Calculated properties

According to r2SCAN, substitutional C on the Si site at the NiSi2(111)/3C-SiC(111) coincidence interface (both sides Si-terminated) (substituting on the most open Si site, one solute atom per 1.13 nm², matched at 9:13 surface cells, rotated by 13.9°, SiC strained by 2.9% and 2.9%) (remark: not checked against measurements; an idealized interface, with no sites tried inside the SiC) has a segregation energy from its most stable form, off the lattice sites beside an empty Si site, in bulk NiSi2 (negative if bound) of -0.85 eV. At the PBEsol level, C substituting for Si at the metastable form of the coincidence interface of Si-terminated NiSi2(111) with O-terminated α-quartz SiO2(0001) (one solute atom per 0.88 nm², matched at 7:4 surface cells, rotated by 19.1°, SiO2 strained by 2.4% and 2.4%) (remark: not checked against measurements; an idealized interface, with no sites tried inside the SiO2; the partner has distorted; the clean interface may be only metastable) shows a segregation energy from its most stable form, off the lattice sites beside an empty Si site, in bulk NiSi2 (negative if bound) (most stable site) of -2.62 eV.